crystal & case & theory & remark & ⁷¹Ga quadrupolar coupling constant C_Q [MHz] \\
\hline
InGaZnO$_4$ (amorphous, low density, 5.24 g/cm³) & Ga atom (bonded to 4 O at 1.80 to 1.89 Å), no defects, quench #6 & LAK on r2SCAN geometries & such values missed their lab check; a learned potential made the glass; the sign means little, as η is near 1 & 14.5 \\